r2SCAN gives cubic YNiSb (F-43m) a K0 of 98 GPa. r2SCAN predicts that spinel CdAl2S4 (Fd-3m) has a K0 of 88 GPa. Experiment gives CdAl2S4 (defect chalcopyrite, I-4) a bulk modulus of 44.6 GPa (second-order Birch-Murnaghan fit, high-pressure X-ray diffraction). r²SCAN+rVV10 gives orthorhombic CdSn2O5 (Cmcm) a K0 of 157 GPa. r2SCAN predicts that AlTa7N8 (Fm-3m) has a K0 of 338 GPa. r2SCAN gives triclinic Zr3TiO8 (P1) a K0 of 198 GPa. r2SCAN predicts that rhombohedral CaGa2Si2As2 (R-3m) has a K0 of 71 GPa. r²SCAN+rVV10 predicts that tetragonal Be5ZnAs2Se3 (I-4m2) has a K0 of 81 GPa. r2SCAN predicts that monoclinic AgCuIn2S4 (P21) has a K0 of 65 GPa.